Simulation summary

## Y₃CuSe₆ [P1̄]
r2SCAN results
Debye temperature from elastic constants: 234.2 K

## Sc₆Ni₂Ru₃ [Immm]
PBEsol results
Debye temperature from elastic constants: 359.1 K

## D022-type Ni₃Al
SevenNet-0 (machine-learned potential) results
Debye temperature from elastic constants: 407.3 K
measured: Ni3Al (Cu3Au type, Pm-3m): Debye temperature = 467 K (calorimetric, from fit at 10 to 15 K)

## Lu₆O₃N₂ [C2/m]
PBEsol results
Debye temperature from elastic constants: 385.3 K